crystal  system  functional  remark  energy of the activated complex relative to the reactant in the gas phase [eV]
reaction Ni(EtCp)2* → Ni(cyclo[C(CHCH3)CHCHCHCH])(EtCp)* + H* on Ni/Si-terminated NiSi(111) precovered with 1.3 (EtCp) per nm²  1.54 nm² cell  RPBE//rev-vdW-DF2  any barrier to entering the layer is left out  0.54
dissociation of adsorbed HCOOH into adsorbed HCOO and H on CO-precovered Mo(110) (10.7 CO per nm²)  1.12 nm² cell  rev-vdW-DF2  this method missed its lab check on clean surfaces' barriers; any barrier to entering the layer is left out  0.12
reaction WCl<sub>5</sub>* → WCl<sub>4</sub>* + Cl* on Si-terminated tetragonal WSi<sub>2</sub>(112) precovered with 4.8 CH<sub>3</sub> per nm²  1.24 nm² cell  r2SCAN+rVV10//rev-vdW-DF2  the same calculation in rev-vdW-DF2 missed its lab check on clean surfaces' barriers; the surface itself rearranges; the layer rearranges into a higher form than its reference, and a lower one may exist; getting through the layer probably has a higher barrier  0.26
dissociation of adsorbed Al(CH<sub>3</sub>)<sub>3</sub> into adsorbed Al(CH<sub>3</sub>)<sub>2</sub> and CH<sub>3</sub> on I-precovered, Al-terminated θ-CuAl<sub>2</sub>(001) (6.8 I/nm²)  1.46 nm² cell  rev-vdW-DF2  this method missed its lab check on clean surfaces' barriers; the surface itself rearranges; the layer rearranges into a higher form than its reference, and a lower one may exist; any barrier to entering the layer is left out; only an estimate, as no saddle converged  0.26